Computed values

Ga2Li2Se3S (No. 5) / AM05 (remark: doubtful: it includes the strain energy of another functional's geometry) / E_mix (ref. LiGaS2 and LiGaSe2, both I-42d): 2.604 meV atom⁻¹